Computed values

Formula; Symmetry; Method; Remark; top zone-centre optical mode [1/cm]
AlFeBi2O6; No. 146; r2SCAN+U; without LO-TO splitting; 707
alpha-CuN2O6; -; r²SCAN; without LO-TO splitting; 1529